First-principles data

According to r²SCAN+rVV10, CLa4STe2 (P2/m) has a nearest-neighbour bond length d(La–C) of 2.73 Å, a nearest-neighbour bond length d(La–S) of 2.94 Å and a nearest-neighbour bond length d(La–Te) of 3.18 Å. At the r2SCAN level, AsGeLa2Pt2 (P-6m2) shows a bulk modulus of 106 GPa. At the r2SCAN level, CaCuAuGe2 (I-4m2) shows a stiffness matrix element C11 of 143 GPa, a stiffness matrix element C12 of 33.2 GPa, a stiffness matrix element C13 of 71.1 GPa, a stiffness matrix element C33 of 154 GPa, a stiffness matrix element C44 of 27.1 GPa and a stiffness matrix element C66 of 18.5 GPa. According to r2SCAN, Mg17PdZn11 (Cm) has a Pd 4d electron count per atom (filled states) of 9.6, an occupied Pd 4d band center relative to the Fermi level of -3.47 eV, a Zn 3d electron count per atom (filled states) of 10 and an occupied Zn 3d band center relative to the Fermi level of -7.66 eV. At the r²SCAN+U level, Cl6MgSnV (P-31c) shows a heat of formation of -1.6 eV/atom. According to r2SCAN, Zr5NbFe4 (P4/mmm) has a heat of formation of 0.0 eV/atom. According to r²SCAN+rVV10, H8N2O8S2 (P21/c) has an E above hull of 126 meV/atom, a cohesive energy (E_coh) of 3.79 eV/atom and a mass density of 2.10 g/cm^3. In experiments on it, the density is 1.982 g/cm³ (298 K). At the r2SCAN level, MnRh3 (Cmmm) shows a mean net atomic charge of Mn from Bader analysis of 0.84 e and a mean net atomic charge of Rh from Bader analysis of -0.28 e. According to r²SCAN+rVV10, Ba12PPt5 (C2/m) has an average Bader volume of Ba of 46.4 Å³, an average Bader volume of Pt of 43.9 Å³ and an average Bader volume of P of 41.5 Å³. According to r2SCAN, BiP2Sn (R-3m) has an electric field gradient V_zz at P of 0.24 ×10²¹ V/m² and an asymmetry parameter of the electric field gradient at P of 0.00. According to r2SCAN, F6GaIn2Li (Fm-3m) has a nearest-neighbour bond length d(Ga–F) of 1.92 Å, a nearest-neighbour bond length d(Li–F) of 2.18 Å and a nearest-neighbour bond length d(In–F) of 2.90 Å. At the r2SCAN level, Mg5Zn4Al4 (I4/m) shows a real part of the dielectric constant at a wavelength of 633 nm of -28 and an optical dielectric constant (imaginary part, 633 nm) of 27. According to r2SCAN, magnesium thioaluminate (I-4) has a first-order pressure coefficient of the electronic gap of -33.3 meV/GPa, a calculated hydrostatic deformation potential of the gap (dE_g/dlnV) of 1.48 eV, a calculated V(∂E_g^dir/∂V) of 2.65 eV and a hydrostatic bulk modulus of 44.4 GPa. According to r2SCAN, NPtSc3 (Pnma) has a worst-axis resistivity scaling figure of merit ρ_0 × λ of 28.6 ×10⁻¹⁶ Ω m². According to r²SCAN+U+rVV10 shifted to the HSE06 gap, Br6CoKSc (C2) has a n_∞ of 1.85, a high-frequency dielectric constant of 3.44, a refractive index n (λ = 589 nm) of 1.91, an optical birefringence (λ → ∞) of 0.037, a birefringence at 589 nm of 0.047 and an Abbe number V_d of 23. According to r²SCAN+rVV10 shifted to the HSE06 gap, AgCs5O2Te (P4/mmm) has a n_∞ of 1.89, a high-frequency dielectric constant of 3.57, a refractive index n (λ = 589 nm) of 1.98, an optical birefringence (λ → ∞) of 0.069, a birefringence at 589 nm of 0.098 and a direct absorption onset at α = 1 μm⁻¹ of 2.92 eV. At the r2SCAN level, Sc3Zn2Al3 (Cmcm) shows a worst-axis resistivity scaling figure of merit ρ_0 × λ of 25.3 ×10⁻¹⁶ Ω m² and a current spin polarisation P of 14 %. At the r²SCAN+rVV10 level, CoLa2N (Immm) shows a bulk modulus of 55 GPa. At the r2SCAN level, Li2Cu2IrO6 (C2/m) shows a cohesive energy per atom with spin-orbit coupling (SOC) of 4.26 eV/atom. At the r²SCAN + spin-orbit coupling level, CrGaV2 (Ama2) shows a MAE/V of 0.14 MJ/m³, a magneto-crystalline anisotropy energy E_MCA of 0.016 meV per magnetic atom and a magnetic polarization J (spin only) of 0.11 T. At the r2SCAN level, Ca3LaZn8 (P3m1) shows a small-sphere absorption in water over the 400–700 nm range of 18 μm²/μm³ and a small-sphere absorption in water over the 700–1350 nm range of 3.7 μm²/μm³. According to r2SCAN, MgIr2Ge2 (P4/nmm) has an Ir 5d electron count per atom (filled states) of 8.2, an occupied Ir 5d band center relative to the Fermi level of -3.35 eV, a Ge 4s electron count per atom (filled states) of 1.4, an occupied Ge 4s band center relative to the Fermi level of -9.89 eV, a Ge 4p electron count per atom (filled states) of 2.9 and an occupied Ge 4p band center relative to the Fermi level of -4.67 eV. At the HSE06 level, Cs2F6MgZn (R-3m) shows a calculated E_g (direct) of 7.73 eV and a calculated band gap with SOC of 7.67 eV. According to r2SCAN, Ba2Ir3MnO12 (R-3m) has an absolute value of the nuclear quadrupole coupling constant of manganese of 5.56 MHz and a highest zero-field quadrupole resonance frequency of the Mn nuclei of 1.67 MHz. According to r2SCAN, AgMnSc2 (P4/mmm) has a Fermi-level DOS projected onto Sc 3d orbitals (per eV per Sc atom) of 1.00, a Fermi-level DOS projected onto Mn 3d orbitals (per eV per Mn atom) of 0.54 and a Fermi-level DOS projected onto Ag 4d orbitals (per eV per Ag atom) of 0.083. According to r²SCAN + spin-orbit coupling, IIn3Te3 (Pnma) has a magnitude of the valence-band spin splitting of 0.00 meV, a valence-band linear Rashba/Dresselhaus spin-splitting coefficient of 0.00 eV Å, a spin splitting Δ_CB of 0.00 meV and a k-linear conduction-band spin-splitting coefficient of 0.00 eV Å. At the r²SCAN+U level, MgCrO3 (Pnma) shows an effective density of states at the valence band edge at room temperature of 7.1e+20 cm^-3, a valence-band separation E_v1 − E_v2 within the VBM spin channel of 0.00 eV and a depth of the opposite-spin valence-band top below the VBM of 0.95 eV. At the HSE06 level, AuNa3S2 (R-3c) shows a calculated energy gap of 3.5 eV. At the r²SCAN+rVV10 level, C6H8Cl2F3N3 (Cmcm) shows a m_h* (∥ b) of 0.82 m_e and a m*_h,∥c of 0.89 m_e. According to HSE06, C13H13FO4S (P-1) has a calculated energy gap of 4.5 eV. According to r2SCAN, O6Pb2TaY (C2/m) has a heat of formation of -2.6 eV/atom. At the r2SCAN level, B4Rh5Y2 (Fmmm) shows a small-sphere absorption in water over the 400–700 nm range of 18 μm²/μm³ and a small-sphere absorption in water over the 700–1350 nm range of 4.4 μm²/μm³.